Calculated properties

splitting of adsorbed SiBrI2 into adsorbed SiI2 and one bromine adatom on the silicon-terminated (210) face of HfSi (axis lengths b < c < a); r²SCAN+rVV10//rev-vdW-DF2 (remark: the same calculation in rev-vdW-DF2 missed its lab check; the saddle is mainly another motion than the bond's breaking; further bonds break past the saddle); activation energy (E_a) relative to the adsorbed reactant state: 0.08 eV
amorphous InZnO_x (In/Zn = 2/1), In atom (bonded to 5 O; 3.69 Å from the defect) at an O vacancy (charge 0; the missing O was bonded to 1 In and 2 Zn; nearest metals Zn at 1.7 Å, In at 1.8 Å, Zn at 2.4 Å, In at 3.5 Å and In at 3.5 Å); LAK on r²SCAN geometries (remark: such values missed their lab check, which had only other elements; a learned potential made the glass; includes a lasting rearrangement of the glass); C_Q (e²qQ/h) of ¹¹⁵In: 202 MHz
gaseous Co(C12H12) (C12H12 has SMILES c1c[cH-]c(CCc2ccc[cH-]2)c1), from the crystal with space group P-3c1, 18 formula units per primitive cell; rev-vdW-DF2; μ: 0.34 D; mean r(Co–C): 2.082 Å
atomic S on the FM Ni(111) surface, 2.1 S atoms/nm², most stable site; RPBE on rescaled rev-vdW-DF2 geometries (remark: the same calculation in rev-vdW-DF2 missed its lab check on pure metals); E_ads(S) vs. H2S(g) − H2(g) (exothermic if < 0): -1.60 eV
low-cristobalite SiO2(101) (single-silanol coverage: 4.9 nm⁻²), band of the antisymmetric C-H stretch of CH3 bonded to C (12 modes per cell) at the reacting site after the step O-H* + Hf(OiPr)4 → O-Hf(OiPr)3* + iPrOH, 1.6 nm² cell; GGA-PBEsol (remark: such values missed their lab check in r2SCAN+rVV10; another conformer than in r2SCAN+rVV10; the product may have lower forms); intensity-weighted centroid of the harmonic frequencies: 3032 1/cm
SiGe (F-43m) with S on 3.12% of the Si sites (7.3×10²⁰ cm⁻³), ordered alloy, periodic array of neutral dopants, at the undoped r2SCAN lattice, site symmetry -43m, no spin-orbit coupling; HSE06 on r²SCAN geometries (remark: not checked against measurements; another form is close in energy, and other methods may prefer it; its carriers are neither clearly free nor bound); valence-band shift ΔE_v relative to the undoped crystal, aligned at the host cores: -0.101 eV; spectral weight retained by the valence band edge: 96 %; S contribution to the valence band maximum: 1.7 %
amorphous oxide with a metal composition of In:Ga:Zn = 2:1:2, O atom (bonded to 2 In and 1 Zn at 1.92 to 2.07 Å), defect-free, quenched sample 7; HSE06 on r²SCAN geometries (remark: such values missed their lab check; a learned potential made the glass); nuclear quadrupole coupling constant C_Q of ¹⁷O: 5.87 MHz
IrCl3 + Si2H6 → Ir(SiH3)2Cl3 (gas phase, oxidative addition); PW6B95-D3(BJ) on a saddle from the learned potential OrbMol-v2 (remark: not checked against measurements; DFT didn't confirm this saddle; strong spin-orbit coupling is left out); singlet transition-state energy without ZPE relative to the free reactants: -102.6 kJ/mol
additional O atom in a-W64B20N16, in one cell, at the highest saddle of the easiest endless path, with nearby atoms W 1.97, W 2.03, W 2.18 Å away; r²SCAN (remark: a learned potential made the glass); lowest of three O normal-mode frequencies (imaginary), host fixed: 248 1/cm; vibrational wavenumber of O in the frozen host (intermediate of three modes): 520 1/cm; vibrational frequency ν_max of O (highest of 3 modes, fixed host): 571 1/cm
ferroelectric orthorhombic hafnium oxide, complex formed by Si substituting for Hf and Zr substituting for Hf, charge +1, spin 1/2, about C1 symmetry, nucleus: Hf with 7 O at 2.05 to 2.32 Å, 3.54 Å from the atom with the most spin; DD-PBE0 on HSE06 geometries (remark: the electron may be partly the host's own); atomic spin population (Voronoi partitioning): -0.001 electrons
a-Hf0.5Zr0.5O2/a-SiO2 stack, O atom (bonded to 3 Zr at 2.00 to 2.22 Å; 2.2 Å from the defect's centre; 5.2 Å into the amorphous Hf0.5Zr0.5O2 from the interface) at an O vacancy (charge -2; 5.6 Å into the amorphous Hf0.5Zr0.5O2 from the interface) in a stack; HSE06 ΔSCF (remark: atoms' shifts narrowly missed their lab check; one small model of the interface; includes a wider rearrangement of the stack); O 1s core-level shift relative to the same atom in the defect-free structure: -0.56 eV
aqueous Si–N bond cleavage in Si(NH2)3-NH2 (Si3N4 cluster model) by H2O with the assistance of H3PO4, 3 further explicit waters, etchant at 1 mol/L, associative path; PBE0-D3(BJ)/SMD//B3LYP-D4 (remark: this method missed its lab check); ΔG‡(TS1) vs. separated reactants (Si–O formation, 25 °C): -3.8 kJ/mol; G(first intermediate, adduct) − G(separated reactants) at 25 °C: -21.5 kJ/mol; Gibbs free energy of the second intermediate (adduct) relative to the separated reactants at 25 °C: -77.1 kJ/mol; Gibbs free energy of TS3 (H transfer) relative to the separated reactants at 25 °C: -72.3 kJ/mol